DFT results

At the r²SCAN+rVV10 level, the reaction BuNH2 → C4H10N* + H* (by N-H scission, with the H going to the surface's N; BuNH2 = butylamine) on bare TiN(100) (1.16 nm² cell) shows a Bader charge of the reacting Ti atom at the transition state of 1.94 e and a Bader charge of the reacting H atom at the transition state of 0.46 e.